RPBE//r2SCAN+rVV10 gives a neutral Al atom on Ge's site in Ge(110):Cl (1.36 nm² cell) (remark: r2SCAN+rVV10 missed its lab check; includes a rearrangement of the surface; includes the strain of a crowded layer) a segregation energy from layer 6 to the outermost layer, with the receiving site's Cl lost to the gas phase as ½ Cl2 (negative values favour segregation) of 0.31 eV.